Computed values

[r2SCAN ΔSCF on r2SCAN+rVV10 geometries] fluorinated monoclinic HfO2(-111), with 18.3 F per nm², Hf atom (bonded to 3 N and 5 C, and to F of the surface) of intact adsorbed HfCp(NMe2)3, coverage 0.76 per nm² (remark: its lab check passed, but had no case like this; the surface is metastable, as it has a lower form; a bond of the surface opens; less sure for a transition metal in a compound): Hf 4f7/2 chemical shift referenced to the substrate's own Hf 4f7/2 line = -1.26 eV, Hf 4f7/2 XPS shift due to initial-state effects, measured from the substrate's own peak = -1.22 eV, relaxation contribution to the Hf 4f7/2 chemical shift with respect to the substrate peak = -0.04 eV